According to DFT (r2SCAN), an In atom (bonded to 4 O; to 5 O without the defect; 3.34 Å from the defect) at an O vacancy (charge +2; the missing O was bonded to 3 In; nearest metals In at 2.1 Å, In at 2.5 Å, In at 3.3 Å, In at 3.4 Å and In at 3.5 Å) in amorphous In2O3 (remark: such values missed their lab check, which had only other elements; a learned potential made the glass; includes a lasting rearrangement of the glass) has a quadrupole coupling C_Q of ¹¹⁵In of 201 MHz and a field-gradient asymmetry η of 0.51.
According to DFT (r2SCAN), an In atom (bonded to 5 O; 1.92 Å from the defect) at an O vacancy (charge 0; the missing O was bonded to 2 In and 1 Ga; nearest metals Ga at 1.6 Å, In at 1.8 Å, In at 1.9 Å, In at 3.1 Å and Ga at 3.3 Å) in amorphous oxide with a metal composition of In:Ga:Zn = 4:2:3 (remark: such values missed their lab check, which had only other elements; a learned potential made the glass) has a quadrupole coupling C_Q of ¹¹⁵In of -131 MHz and a field-gradient asymmetry η of 0.26.